DFT results

Within r2SCAN+U, PbFe₂(P₂O₇)₂ (P1̄, #2) is found to have an effective mass of holes in a direction inclined at 17° to [101̄] of 2.7 m_0, a m_h* (19° from b*) of 5.0 m_0 and an effective mass of holes in a direction inclined at 24° to [101] of 6.3 m_0.
Within r2SCAN meta-GGA, Th4Cm3O14 (C2/m) is found to have a b-axis hole effective mass of 0.83 m_0, an effective mass of holes in a direction inclined at 17° to [101̄] of 15 m_0 and an effective mass of holes in a direction inclined at 2° to [101] of 24 m_0.
Within r2SCAN meta-GGA, Ag₆InF₁₂ (R3̄, #148) is found to have a m_h (∥ ab) of 7.9 m_0 and a hole mass parallel to the c-axis of 12 m_0.
Fe₃Sb₄O₆F₆ (R3m, #160) was studied in r2SCAN+U, where its m_h (∥ ab) equals 21 m_0 and its hole mass parallel to the c-axis equals 29 m_0.
Within r2SCAN meta-GGA, Y₁₁Ta₅O₂₈ (Pm, #6) is found to have a b-axis hole effective mass of 1.1 m_0, a hole effective mass along the a axis of 7.1 m_0 and a hole mass parallel to the c-axis of 39 m_0.
C₇H₁₃Cl₂Mo₂NO₆ (P1̄, #2) was studied in r2SCAN+rVV10, where its effective mass of holes in a direction inclined at 12° to [111] equals 21 m_0.
Within r2SCAN meta-GGA, CaLaNpO₆ (P3̄1c, #163) is found to have a m_h (∥ ab) of 7.8 m_0 and a hole mass parallel to the c-axis of 1.5 m_0.
Within r2SCAN+U, LiCuCrF₆ (C2/c, #15) is found to have a hole effective mass at 9 degrees from the direction perpendicular to the ab plane of 5.9 m_0, a b-axis hole effective mass of 7.6 m_0 and a m_h* (9° from a) of 15 m_0.
Ba₂CdO₂I₂ (C2/m, #12) was studied in r2SCAN+rVV10, where its effective mass of holes in a direction inclined at 13° to [101̄] equals 2.5 m_0, its b-axis hole effective mass equals 2.7 m_0 and its effective mass of holes in a direction inclined at 13° to [101] equals 4.7 m_0.
C₁₃H₂₁NO₄S (C2, #5) was studied in r2SCAN+rVV10, where its effective mass of holes in a direction inclined at 14° to [101] equals 20 m_0, its b-axis hole effective mass equals 29 m_0 and its effective mass of holes in a direction inclined at 8° to [101̄] equals 32 m_0.
Within r2SCAN+rVV10, C₁₄H₁₄ClN (P1̄, #2) is found to have a hole effective mass at 22° from the normal to the bc plane of 2.7 m_0, an effective mass of holes in a direction inclined at 9° to [11̄1̄] of 6.3 m_0 and an effective mass of holes in a direction inclined at 13° to [011̄] of 35 m_0.
KIn₂WF₈ (C2/m, #12) was studied in r2SCAN+U, where its hole eff. mass (4° from c) equals 0.37 m_0, its b-axis hole effective mass equals 10 m_0 and its hole effective mass at 4° from the normal to the bc plane equals 12 m_0.
Within r2SCAN meta-GGA, Na3Yb2(BO3)3 (Amm2) is found to have a hole effective mass along the a axis of 2.0 m_0, a hole mass parallel to the c-axis of 3.8 m_0 and a b-axis hole effective mass of 8.8 m_0.
Within r2SCAN meta-GGA, CaMg2Al2N4 (Cm) is found to have a hole effective mass at 2 degrees from the direction perpendicular to the ab plane of 0.78 m_0, a m_h* (2° from a) of 1.6 m_0 and a b-axis hole effective mass of 2.1 m_0.
Within r2SCAN meta-GGA, MgZrTeO₆ (P3̄1c, #163) is found to have a m_h (∥ ab) of 8.9 m_0 and a hole mass parallel to the c-axis of 1.7 m_0.
C₂H₆N₁₀ (P1̄, #2) was studied in r2SCAN+rVV10, where its hole effective mass along the a axis equals 3.7 m_0.
Ac₃Al₂MoO₉ (P3̄m1, #164) was studied in r2SCAN+U, where its m_h (∥ ab) equals 2.4 m_0.
Sr3(BO3)As (P63/mmc) was studied in r2SCAN meta-GGA, where its m_h (∥ ab) equals 11 m_0 and its hole mass parallel to the c-axis equals 0.40 m_0.
Within r2SCAN+rVV10, C12H11Cl2HgNOS (P-1) is found to have a m_h* (24° from b*) of 20 m_0 and an effective mass of holes in a direction inclined at 11° to [101] of 22 m_0.
Within r2SCAN meta-GGA, NaLiTeS₃ (P2₁/m, #11) is found to have a b-axis hole effective mass of 0.56 m_0, an effective mass of holes in a direction inclined at 2° to [101] of 1.5 m_0 and an effective mass of holes in a direction inclined at 17° to [101̄] of 10 m_0.
Within r2SCAN+rVV10, ordered Sr₀.₂₅Ca₀.₇₅Se (P4/mmm, #123) is found to have a m_h (∥ ab) of 0.74 m_0 and a hole mass parallel to the c-axis of 0.83 m_0.
Within r2SCAN meta-GGA, Zr₂Ru₃Bi₂ (R3m, #160) is found to have a m_h (∥ ab) of 0.48 m_0 and a hole mass parallel to the c-axis of 0.24 m_0.
Within r2SCAN+rVV10, Sc₂S₃ (P3̄m1, #164) is found to have a m_h (∥ ab) of 1.5 m_0 and a hole mass parallel to the c-axis of 0.54 m_0.
C₉H₁₂N₂O (P2₁, #4) was studied in r2SCAN+rVV10, where its b-axis hole effective mass equals 2.6 m_0.